With r2SCAN meta-GGA, we obtain for ZnGa₂TeO₆ (C2/c, no. 15) a highest polar longitudinal frequency of 787 cm-1.

With r2SCAN and r2SCAN+rVV10, we obtain for Be₂(BO₃)(OH)·H₂O (P1, no. 1) a highest polar longitudinal frequency of 3634 cm-1.

Calculations on alpha-LiGaO₂ (R3̄m, no. 166) with r2SCAN meta-GGA yield a highest polar longitudinal frequency of 681 cm-1.

Calculations on KLaFe(CN)₆ (P3̄1c, no. 163) with r2SCAN meta-GGA yield a highest polar longitudinal frequency of 2110 cm-1.

Experimentally, BN (cubic, F-43m) has a zone-centre LO phonon of 1305 cm⁻¹ (polycrystal, Raman scattering). Calculations on w-BN (P6₃mc, no. 186) with r2SCAN meta-GGA yield a highest polar longitudinal frequency of 1300 cm-1.

With r2SCAN meta-GGA, we obtain for K2HgO2 (I4/mmm) a highest polar longitudinal frequency of 696 cm-1.

With r2SCAN meta-GGA, we obtain for CaSnTeO₆ (P3̄1c, no. 163) a highest polar longitudinal frequency of 719 cm-1.

Calculations on Rb₂PrCl₅ (Pnma, no. 62) with r2SCAN and r2SCAN+rVV10 yield a highest polar longitudinal frequency of 257 cm-1.

Calculations on HfSnS₃ (Pnma, no. 62) with r2SCAN and r2SCAN+rVV10 yield a highest polar longitudinal frequency of 337 cm-1.

Calculations on AgAuAl₂Te₄ (I4̄, no. 82) with r2SCAN and r2SCAN+rVV10 yield a highest polar longitudinal frequency of 328 cm-1.

Calculations on BiGa₂OF₇ (Imm2, no. 44) with r2SCAN meta-GGA yield a highest polar longitudinal frequency of 717 cm-1.

With r2SCAN and r2SCAN+rVV10, we obtain for In5P3S3 (Pmm2) a highest polar longitudinal frequency of 380 cm-1.

With r2SCAN meta-GGA, we obtain for Li₂AgSb (F4̄3m, no. 216) a highest polar longitudinal frequency of 305 cm-1.

Calculations on monoclinic NdNbO₄ with r2SCAN meta-GGA yield a highest polar longitudinal frequency of 837 cm-1.

With r2SCAN+U and HSE06, we obtain for huntite-type TbFe₃(BO₃)₄ a highest polar longitudinal frequency of 1427 cm-1.

With r2SCAN and r2SCAN+rVV10, we obtain for BaY₂S₄ (Cmcm, no. 63) a highest polar longitudinal frequency of 365 cm-1.

Calculations on Ni₁₅Ti₄O₂₄ (P3̄m1, no. 164) with r2SCAN+U and HSE06 yield a highest polar longitudinal frequency of 799 cm-1.

With r2SCAN meta-GGA, we obtain for LuY3O6 (C2) a highest polar longitudinal frequency of 622 cm-1.

With r2SCAN+U and HSE06, we obtain for BaMn₃(P₂O₇)₂ (P2₁/c, no. 14) a highest polar longitudinal frequency of 1228 cm-1.

Calculations on InAl2P3 (Cc) with r2SCAN meta-GGA yield a highest polar longitudinal frequency of 478 cm-1.

With r2SCAN and r2SCAN+rVV10, we obtain for PbIBr (Pnma, no. 62) a highest polar longitudinal frequency of 145 cm-1.

Calculations on AgAlSeS (Cc, no. 9) with r2SCAN meta-GGA yield a highest polar longitudinal frequency of 477 cm-1.

Calculations on YbOCl (R-3m) with r2SCAN+rVV10 and HSE06 yield a highest polar longitudinal frequency of 534 cm-1.

Calculations on Dy₂CuGe₄O₁₂ (P1̄, no. 2) with r2SCAN and HSE06 yield a highest polar longitudinal frequency of 905 cm-1.

Calculations on EuMg₂Bi₂ (P3̄m1, no. 164) with PBEsol+U yield a highest polar longitudinal frequency of 234 cm-1.

Calculations on EuI₂ (Pnma, no. 62) with r2SCAN+rVV10 and PBEsol+U yield a highest polar longitudinal frequency of 128 cm-1.

Calculations on AlPO4 (C2) with r2SCAN meta-GGA yield a highest polar longitudinal frequency of 1266 cm-1.

Calculations on K3TaSe4 (Pnma) with r2SCAN and r2SCAN+rVV10 yield a highest polar longitudinal frequency of 302 cm-1.

With r2SCAN+rVV10 and HSE06, we obtain for ReOF₄ (C2/c, no. 15) a highest polar longitudinal frequency of 1132 cm-1.

Calculations on HgCdAsBr (Pmma, no. 51) with r2SCAN and r2SCAN+rVV10 yield a highest polar longitudinal frequency of 253 cm-1.

Calculations on Sr₄Bi₆O₁₉ (I23, no. 197) with r2SCAN meta-GGA yield a highest polar longitudinal frequency of 653 cm-1.

Calculations on Sm2(CN2)3 (C2/m) with r2SCAN meta-GGA yield a highest polar longitudinal frequency of 2249 cm-1.